DFT results

Calculations on C₁₀H₁₄MnN₈O₂ (P1̄) with r2SCAN+rVV10 yield a largest on-site spin moment (sphere-integrated) of 4.19 Bohr magnetons. Calculations on ZrCoGa5 (P4/mmm) with DFT (r2SCAN) yield an unscreened Drude plasma energy of 5.05 eV, a minimum unscreened plasma energy over polarizations of 3.31 eV, an energy of the lowest-lying plasmon of 15.35 eV, a fraction of incident sunlight absorbed by an opaque specimen of 44 %, a light transmittance τv of a 10 nm layer of 23 % and a hyperbolic spectral bandwidth Δ(ħω) of 0.00 eV.